{"compound": "Fe5SbAs3", "space_group": "Imm2", "system": "shear strain of +4.5% between the [001] and [100] directions", "method": "DFT-PBEsol", "near-Fermi-level density of states (DOS, window half-width ≈ 0.2 eV) [states/eV per atom]": 0.820, "spin polarisation in the vicinity of the Fermi level [%]": -24.04, "maximum atom-resolved spin moment [μ_B]": 1.919, "elastic strain energy [meV/atom]": 6.351, "shear stress σ_s [GPa]": 3.313}
{"compound": "intermetallic Nb8Ti", "space_group": "I4/mmm", "method": "DFT-HSE06", "near-Fermi-level density of states (DOS, window half-width ≈ 0.2 eV) [states/eV per atom]": 1.191}
{"compound": "manganese gallium germanide Mn6GaGe", "space_group": "P4/mmm", "system": "-1% (100) biaxial strain", "method": "DFT-PBEsol", "near-Fermi-level density of states (DOS, window half-width ≈ 0.2 eV) [states/eV per atom]": 0.936, "spin polarisation in the vicinity of the Fermi level [%]": -9.77, "maximum atom-resolved spin moment [μ_B]": 2.789, "elastic strain energy [meV/atom]": 1.268, "mean in-plane stress (negative in compression) [GPa]": -1.720}
{"compound": "intermetallic Ni2Al3", "space_group": "I4/mmm", "system": "under uniaxial strain of -1.2% in the [100] direction", "method": "AM05", "near-Fermi-level density of states (DOS, window half-width ≈ 0.2 eV) [states/eV per atom]": 0.266}
{"compound": "FeCo8", "space_group": "I4/mmm", "system": "-0.8% uniaxial strain along [100]", "method": "DFT-r2SCAN", "near-Fermi-level density of states (DOS, window half-width ≈ 0.2 eV) [states/eV per atom]": 0.686, "spin polarisation in the vicinity of the Fermi level [%]": -64.23, "maximum atom-resolved spin moment [μ_B]": 2.808}
{"compound": "intermetallic Sr2Pd3CuBi4", "space_group": "P-4m2", "method": "DFT (LDA)", "near-Fermi-level density of states (DOS, window half-width ≈ 0.2 eV) [states/eV per atom]": 0.445}
{"compound": "intermetallic EuAu", "space_group": "Cmcm", "method": "EV93", "near-Fermi-level density of states (DOS, window half-width ≈ 0.2 eV) [states/eV per atom]": 1.153, "average Fermi velocity [10⁵ m/s]": 2.529, "spin polarisation in the vicinity of the Fermi level [%]": 60.03, "maximum atom-resolved spin moment [μ_B]": 6.642}
{"compound": "lanthanum iridium tin silicide LaIr2SnSi", "space_group": "I4mm", "system": "at the lattice parameters of LaIr2GeSi", "method": "LAK", "near-Fermi-level density of states (DOS, window half-width ≈ 0.2 eV) [states/eV per atom]": 0.305}